First-principles data

1. gas-phase complex formed between TaBr5 and CH3CH(CH3)OH before protolysis releases HBr and leaves Ta(CH3CH(CH3)O)Br4, singlet state: ωB97X-D3(BJ) Ta-Br distance (bond that the reaction breaks) 2.49 Å, Ta-Br Mayer bond order (bond that the reaction breaks) 1.05, H-O distance (bond that the reaction breaks) 0.97 Å, H-O Mayer bond order (bond that the reaction breaks) 0.92, Ta-O distance (bond that the reaction forms) 2.23 Å, Ta-O Mayer bond order (bond that the reaction forms) 0.39